Simulation summary

crystal & symmetry & method & volume [Å³ per atom] \\
\hline
CsRbCa$_2$Sb$_2$ & P4mm, no. 99 & r²SCAN & 42 \\